At the transition-state theory on rev-vdW-DF2//r²SCAN+rVV10 level, the reaction [C4H10O3P]* + Mo(PhEt)2 → [C4H10O3P]Mo(PhEt)* + PhEt (Mo(PhEt)2 = bis(ethylbenzene)molybdenum) at a full inhibitor layer of butylphosphonic acid (bound by BuPO3H2 + OH* → PC4H10O3* + H2O; 5.4 per nm²) on amorphous Al2O3 with 7.2 OH/nm² (1.11 nm² cell, gas at 10 Pa) (remark: not checked against measurements; from a constrained structure, not a true saddle; one patch of a glass that a learned potential made; the constraint may raise the top; the reference layer relaxed to a lower form; the slab has a lower form; with estimated vibrations) shows a log10 γ (γ = reaction probability per collision) at 250 °C of -39.8.

At the transition-state theory on r²SCAN+rVV10 level, the reaction Ru(EtCp)2 → C14H17Ru* + H* (by C-H scission; Ru(EtCp)2 = bis(ethylcyclopentadienyl)ruthenium) at a full inhibitor layer of trimethoxy(propyl)silane (bound by Si(nPr)(OMe)3 → SiC5H13O2* + CH2O* + ½ H2; 2.0 per nm²), less one molecule per cell, on bare Mo(110) (1.54 nm² cell, gas at 10 Pa) (remark: not checked against measurements; with estimated vibrations) shows an Arrhenius activation energy referenced to the adsorbed state at 250 °C of 0.07 eV, a log10 of the first-order pre-exponential factor for reaction of the adsorbed species in s⁻¹ at 250 °C of 13.1, a log10 of the surface reaction rate constant relative to the adsorbed state, k in s⁻¹, T = 250 °C of 12.4, a log10 of the reverse rate constant in s⁻¹ at 250 °C of 1.5 and a log10 γ (γ = reaction probability per collision) at 250 °C of 0.0.